DFT results

At the HSE06 level, C on O's site next to Ga on Hf's site in HfZrO4 in Pc (polar orthorhombic phase, Hf and Zr in alternate (001) planes, charge 0, spin 1/2, on the O site with 2 Hf and 1 Zr at a mean 2.11 Å, about C1 symmetry, nucleus: Zr with 7 O at 2.03 to 2.83 Å and 1 C at 2.31 Å, 2.31 Å from the atom with the most spin) (remark: this charge is never the stable one; the isotropic part is numerically unsure by about 3 MHz; the isotropic part lacks core polarization) shows a ⁹¹Zr isotropic hyperfine coupling constant of 12.6 MHz.